DFT results

a-Si<sub>3</sub>N<sub>4</sub> with 4.3 NH<sub>2</sub>/nm² and 4.3 NH/nm², reaction [C5H7O2]* + HfCp2Cl2 → Cl* + [C5H7O2]Hf(C5H5)2Cl (HfCp2Cl2 = dichlorobis(cyclopentadienyl)hafnium) at a full inhibitor layer of acetylacetone (enol) (bound by Hacac + NH2* → C5H7O2* + NH3; 3.4 per nm²), cell footprint 1.16 nm², gas pressure set to 10 Pa by transition-state theory on HSE06-D3(BJ)//r2SCAN+rVV10 (remark: not checked against measurements; from a constrained structure, not a true saddle; its edge-sharing tetrahedra may be unusually reactive; one patch of a glass that a learned potential made; the final products' energy is unknown; the slab has a lower form; with estimated vibrations) → base-10 logarithm of the per-site net rate in s⁻¹ at 150 °C, assuming no competing reactions -63.5, base-10 logarithm of the per-site net rate in s⁻¹ at 250 °C, assuming no competing reactions -51.9, base-10 logarithm of the per-site net rate in s⁻¹ at 350 °C, assuming no competing reactions -43.9
native oxide of molybdenum, modeled as amorphous MoO<sub>3</sub> with 4.1 OH per nm², reaction Ru(C6H6)(chd) → C12H13Ru* + H* (by C-H scission; Ru(C6H6)(chd) = (benzene)(1,3-cyclohexadiene)ruthenium), cell footprint 1.46 nm², gas pressure set to 10 Pa by transition-state theory on optB88-vdW//r2SCAN+rVV10 (remark: r2SCAN+rVV10 missed its lab check on sticking probabilities; a by-product's leaving isn't counted; a lower path may exist; an upper limit; its electronic state is in doubt; one patch of a glass that a learned potential made; the product can fall back, so it assumes a further step that takes 1 s; with estimated vibrations) → base-10 logarithm of the per-site net rate in s⁻¹ at 150 °C, assuming no competing reactions -9.8, base-10 logarithm of the per-site net rate in s⁻¹ at 250 °C, assuming no competing reactions -8.0, base-10 logarithm of the per-site net rate in s⁻¹ at 350 °C, assuming no competing reactions -7.2, base-10 logarithm of the per-site net rate in s⁻¹ at 450 °C, assuming no competing reactions -8.0
OH-terminated amorphous HfO<sub>2</sub> (6.7 OH nm⁻²), reaction O-H* + Hf(NMe2)4 → O-Hf(NMe2)3* + HNMe2 (Hf(NMe2)4 = tetrakis(dimethylamido)hafnium) at a full inhibitor layer of (diethylamino)trimethylsilane (bound by SiMe3(NEt2) + H* → SiC3H9* + C4H11N; 2.5 per nm²), less one molecule per cell,, cell footprint 1.19 nm², gas pressure set to 10 Pa by transition-state theory on ωB97M-V//r2SCAN+rVV10 (remark: not checked against measurements; from a constrained structure, not a true saddle; includes a rearrangement of the surface; one patch of a glass that a learned potential made; the top may be a constrained point on the way into the layer; with estimated vibrations) → base-10 logarithm of the per-site net rate in s⁻¹ at 150 °C, assuming no competing reactions 4.1, base-10 logarithm of the per-site net rate in s⁻¹ at 250 °C, assuming no competing reactions 4.1, base-10 logarithm of the per-site net rate in s⁻¹ at 350 °C, assuming no competing reactions 3.6
OH-terminated amorphous SiO<sub>2</sub> (4.1 OH nm⁻²), reaction [C4H9O3P]H* + HfCp(NMe2)3 → [C4H9O3P]Hf(C5H5)(NMe2)2* + HNMe2 (HfCp(NMe2)3 = (cyclopentadienyl)tris(dimethylamido)hafnium) at a full inhibitor layer of butylphosphonic acid (bound by BuPO3H2 + OH* → PC4H10O3* + H2O; 3.4 per nm²), cell footprint 1.45 nm², gas pressure set to 10 Pa by transition-state theory on ωB97M-V//r2SCAN+rVV10 (remark: not checked against measurements; from a constrained structure, not a true saddle; one patch of a glass that a learned potential made; the slab has a lower form; the top may be a constrained point on the way into the layer; with estimated vibrations) → base-10 logarithm of the per-site net rate in s⁻¹ at 150 °C, assuming no competing reactions -0.2, base-10 logarithm of the per-site net rate in s⁻¹ at 250 °C, assuming no competing reactions -1.1, base-10 logarithm of the per-site net rate in s⁻¹ at 350 °C, assuming no competing reactions -1.7
bare Ru(0001) surface, reaction Ru(tmm)(CO)3 → Ru(tmm)(CO)2* + CO* (Ru(tmm)(CO)3 = tricarbonyl(trimethylenemethane)ruthenium) at a full inhibitor layer of pentanenitrile (bound by BuCN → C5H8N* + ½ H2; 2.5 per nm²), less one molecule per cell,, cell footprint 1.57 nm², gas pressure set to 10 Pa by transition-state theory on optB88-vdW//r2SCAN+rVV10 (remark: not checked against measurements; a higher saddle may lie on the way; an unconfirmed saddle; the inhibitors move aside, over an unknown barrier; the product can fall back, so it assumes a further step that takes 1 s; with estimated vibrations) → base-10 logarithm of the per-site net rate in s⁻¹ at 150 °C, assuming no competing reactions -1.2, base-10 logarithm of the per-site net rate in s⁻¹ at 250 °C, assuming no competing reactions -0.9, base-10 logarithm of the per-site net rate in s⁻¹ at 350 °C, assuming no competing reactions -0.8
bare W(110) surface, reaction ZrCl4 → ZrCl3* + Cl* at a full inhibitor layer of aniline (bound by aniline → C6H6N* + ½ H2; 2.0 per nm²), cell footprint 1.48 nm², gas pressure set to 10 Pa by transition-state theory on r2SCAN+rVV10 (remark: not checked against measurements; no saddle was found; other bonds change too; the product can fall back, so it assumes a further step that takes 1 s; the products lie above the transition state; the reference layer relaxed to a lower form; with estimated vibrations) → base-10 logarithm of the per-site net rate in s⁻¹ at 150 °C, assuming no competing reactions -1.1, base-10 logarithm of the per-site net rate in s⁻¹ at 250 °C, assuming no competing reactions -0.9, base-10 logarithm of the per-site net rate in s⁻¹ at 350 °C, assuming no competing reactions -0.7
OH-terminated amorphous Ta<sub>2</sub>O<sub>5</sub> (4.7 OH nm⁻²), reaction OH* + Hacac → acac* + H2O (Hacac = acetylacetone (enol)), cell footprint 1.27 nm², gas pressure set to 10 Pa by transition-state theory on HSE06-D3(BJ)//r2SCAN+rVV10 (remark: r2SCAN+rVV10 missed its lab check on sticking probabilities; one patch of a glass that a learned potential made; the slab has a lower form) → base-10 logarithm of the per-site net rate in s⁻¹ at 150 °C, assuming no competing reactions 4.4, base-10 logarithm of the per-site net rate in s⁻¹ at 250 °C, assuming no competing reactions 4.4, base-10 logarithm of the per-site net rate in s⁻¹ at 350 °C, assuming no competing reactions 4.3, base-10 logarithm of the per-site net rate in s⁻¹ at 450 °C, assuming no competing reactions 4.2
hydroxylated monoclinic ZrO2(-111), with 4.5 bridging OH per nm², reaction Ru(tmm)(CO)3 → Ru(tmm)(CO)2* + CO (Ru(tmm)(CO)3 = tricarbonyl(trimethylenemethane)ruthenium), 1.33 nm² cell, gas at 10 Pa by transition-state theory on HSE06-D3(BJ)//r2SCAN+rVV10 (remark: r2SCAN+rVV10 missed its lab check on sticking probabilities) → base-10 logarithm of the per-site net rate in s⁻¹ at 150 °C, assuming no competing reactions -10.0, base-10 logarithm of the per-site net rate in s⁻¹ at 250 °C, assuming no competing reactions -8.3, base-10 logarithm of the per-site net rate in s⁻¹ at 350 °C, assuming no competing reactions -7.0, base-10 logarithm of the per-site net rate in s⁻¹ at 450 °C, assuming no competing reactions -6.1
H/Ge(100)-(2×1) at one H per dimer atom, reaction BuSH → SBu* + H* (by S-H scission; BuSH = butanethiol), cell footprint 1.28 nm², gas pressure set to 10 Pa by transition-state theory on HSE06-D3(BJ)//r2SCAN+rVV10 (remark: r2SCAN+rVV10 missed its lab check on sticking probabilities; the product can fall back, so it assumes a further step that takes 1 s) → base-10 logarithm of the per-site net rate in s⁻¹ at 150 °C, assuming no competing reactions -11.3, base-10 logarithm of the per-site net rate in s⁻¹ at 250 °C, assuming no competing reactions -9.3, base-10 logarithm of the per-site net rate in s⁻¹ at 350 °C, assuming no competing reactions -9.6, base-10 logarithm of the per-site net rate in s⁻¹ at 450 °C, assuming no competing reactions -10.1
OH-terminated amorphous Al<sub>2</sub>O<sub>3</sub> (7.2 OH nm⁻²), reaction O-H* + MoO2Cl2 → O-MoO2Cl* + HCl at a full inhibitor layer of isopropanol (bound by iPrOH + OH* → C3H7O* + H2O; 3.6 per nm²), less one molecule per cell,, cell footprint 1.11 nm², gas pressure set to 10 Pa by transition-state theory on HSE06-D3(BJ)//r2SCAN+rVV10 (remark: not checked against measurements; one patch of a glass that a learned potential made; the slab has a lower form; with estimated vibrations) → base-10 logarithm of the per-site net rate in s⁻¹ at 250 °C, assuming no competing reactions 1.7, base-10 logarithm of the per-site net rate in s⁻¹ at 400 °C, assuming no competing reactions 1.1, base-10 logarithm of the per-site net rate in s⁻¹ at 550 °C, assuming no competing reactions 0.8
bare Mo(110), reaction C6H5* + H2 → C6H6 + H* at a full inhibitor layer of benzenethiol (bound by PhSH → C6H5* + S* + ½ H2; 2.0 per nm²), 1.54 nm² cell, gas at 10 Pa by transition-state theory on r2SCAN+rVV10 (remark: this method missed its lab check on layers' densities and losses; a lower path may exist; the loss may only thin the layer; the saddle may be that of another motion) → base-10 logarithm of the per-site net rate in s⁻¹ at 150 °C, assuming no competing reactions -11.9, base-10 logarithm of the per-site net rate in s⁻¹ at 250 °C, assuming no competing reactions -6.3, base-10 logarithm of the per-site net rate in s⁻¹ at 350 °C, assuming no competing reactions -2.5, base-10 logarithm of the per-site net rate in s⁻¹ at 450 °C, assuming no competing reactions 0.2
Co(0001)-(1×1)-H with H in fcc sites, reaction H2 → H* + H*, cell footprint 0.84 nm², gas pressure set to 10 Pa by transition-state theory on rev-vdW-DF2//r2SCAN+rVV10 (remark: r2SCAN+rVV10 missed its lab check on barriers; assumes that the H is carried off) → base-10 logarithm of the per-site net rate in s⁻¹ at 150 °C, assuming no competing reactions -13.6, base-10 logarithm of the per-site net rate in s⁻¹ at 250 °C, assuming no competing reactions -10.5, base-10 logarithm of the per-site net rate in s⁻¹ at 350 °C, assuming no competing reactions -8.4, base-10 logarithm of the per-site net rate in s⁻¹ at 450 °C, assuming no competing reactions -6.9
TiN(100) (clean surface), reaction Ru(dmbd)(CO)3 → Ru(dmbd)(CO)2* + CO* (Ru(dmbd)(CO)3 = tricarbonyl(2,3-dimethylbutadiene)ruthenium) at a full inhibitor layer of butanethiol (bound by BuSH → C4H9S* + ½ H2; 5.6 per nm²), less one molecule per cell,, cell footprint 1.78 nm², gas pressure set to 10 Pa by transition-state theory on rev-vdW-DF2//r2SCAN+rVV10 (remark: not checked against measurements; a spectator ligand has slipped on or left its metal; from a constrained structure, not a true saddle; its electronic state is in doubt; other bonds change too; the inhibitors move aside, over an unknown barrier; the product can fall back, so it assumes a further step that takes 1 s; the reference layer relaxed to a lower form; with estimated vibrations) → base-10 logarithm of the per-site net rate in s⁻¹ at 150 °C, assuming no competing reactions -44.9, base-10 logarithm of the per-site net rate in s⁻¹ at 250 °C, assuming no competing reactions -39.5, base-10 logarithm of the per-site net rate in s⁻¹ at 350 °C, assuming no competing reactions -35.7
Si(100)-(2×1) surface with one OH and one H per dimer and all OH groups aligned on one side of the row, reaction OH* + BuSH → SBu* + H2O (BuSH = butanethiol), cell footprint 1.18 nm², gas pressure set to 10 Pa by transition-state theory on rev-vdW-DF2//r2SCAN+rVV10 (remark: this method missed its lab check on sticking probabilities) → base-10 logarithm of the per-site net rate in s⁻¹ at 150 °C, assuming no competing reactions -7.0, base-10 logarithm of the per-site net rate in s⁻¹ at 250 °C, assuming no competing reactions -6.0, base-10 logarithm of the per-site net rate in s⁻¹ at 350 °C, assuming no competing reactions -5.3, base-10 logarithm of the per-site net rate in s⁻¹ at 450 °C, assuming no competing reactions -4.8